Computed values

1. As₃Se₂ (No. 166), Pb_As (3-fold site), site fraction 1/21: r2SCAN+D3(BJ) substitution energy -0.5 eV
2. Ti₂MoPd (No. 123), substitutional vanadium on the molybdenum site, site fraction 1/8: SevenNet-l3i5 (machine-learned potential) substitution energy 0.3 eV
3. Ga₈As₃Sb₅ (No. 38), Se_Sb (site 3 of 4), site fraction 1/10: r2SCAN (remark: doubtful) substitution energy -0.1 eV
4. Ti₂Mo₂Ru (No. 139), Sc_Ti, site fraction 1/10: PET-MAD-S 1.6 (machine-learned potential) substitution energy 0.6 eV
5. SrZnSb2 (P4/nmm), Y substituting for Sr, 1 in 8: MACE-MPA-0 (machine-learned potential) substitution energy 0.1 eV
6. Ir₅Al (No. 65), Fe_Ir (site 1 of 3), site fraction 1/30: HSE06 substitution energy 0.0 eV
7. MgY₂Al (No. 123), Zn_Al, site fraction 1/8: HSE06 substitution energy 0.4 eV
8. Ca₂IrNi₄Sb₃ (No. 21), Ag_Ni (site 3 of 3), site fraction 1/12: vdW-DF-cx (remark: doubtful: it includes the strain energy of another functional's geometry) substitution energy 0.8 eV
9. LiIrGa₂ (No. 225), Sn_Ga, site fraction 1/16: PBEsol substitution energy 0.6 eV
10. Ba₂MgBi₂ (No. 15), Au_Mg, site fraction 1/6: PBEsol substitution energy 0.6 eV
11. AgAsO₃ (No. 148), Cu_Ag, site fraction 1/8: OFR2 (remark: doubtful: it includes the strain energy of another functional's geometry) substitution energy 0.1 eV
12. Sr₂La₂O₅ (No. 64), Hf_La, site fraction 1/8: r2SCAN substitution energy 1.7 eV
13. Fe4CoPtNi2 (Pmm2), Cr substituting for Fe (next to 4 Co, 4 Fe, 2 Ni and 2 Pt), 1 in 16: PBEsol (remark: doubtful) substitution energy -0.1 eV
14. BSi₂P (No. 122), Sb_P, site fraction 1/16: r2SCAN substitution energy 2.0 eV
15. In₃GaBi₄ (No. 215), Zn_Ga, site fraction 1/4: PET-MAD-S 1.6 (machine-learned potential) substitution energy 0.0 eV
16. beta-WSi₂, Li_W, site fraction 1/9: BLYP (remark: doubtful: it includes the strain energy of another functional's geometry) substitution energy 0.3 eV
17. Sc₂RuZn₄ (No. 129), Zr_Sc (10-fold site), site fraction 1/8: rVV10 (remark: doubtful: it includes the strain energy of another functional's geometry) substitution energy 0.3 eV
18. Sr₃Cu₂O₅ (No. 71), N_O (site 2 of 3), site fraction 1/25: r2SCAN+D4 (remark: doubtful: it includes the strain energy of another functional's geometry) substitution energy 4.8 eV
19. Sr₂Pt₃AuGa₄ (No. 21), Ge_Ga (site 1 of 3), site fraction 1/12: r2SCAN+SOC substitution energy 0.2 eV
20. H₄MnAs₃NS₆ (No. 146), P_N, site fraction 1/4: optPBE-vdW (remark: doubtful: it includes the strain energy of another functional's geometry) substitution energy 2.3 eV
21. D022 NbAl₃, La_Nb, site fraction 1/9: r2SCAN substitution energy 3.0 eV
22. Ag₃PS₄ (No. 31), Cr_P, site fraction 1/4: r2SCAN (remark: doubtful) substitution energy -0.2 eV
23. MnFe₂Al (No. 139), Zn_Al, site fraction 1/8: optPBE-vdW (remark: doubtful: it includes the strain energy of another functional's geometry) substitution energy 1.6 eV
24. beta-Ti3Au (Pm-3n), Nb substituting for Au, 1 in 8: SevenNet-l3i5 (machine-learned potential) substitution energy 1.6 eV